First-principles data

r²SCAN+rVV10 gives an O atom (in CO; bonded to C) of reacted tricarbonyl(2,3-dimethylbutadiene)ruthenium (split into C8H10O2Ru (on Mo and O) and CO (on Mo)) on Mo(110), with half a layer of O in threefold hollows (2×1) (coverage 0.89 per nm²) (remark: other products may be lower) a bond length d(O-C) of 1.17 angstrom and a height above the topmost non-hydrogen atom of the adsorbate-free surface of 1.6 angstrom.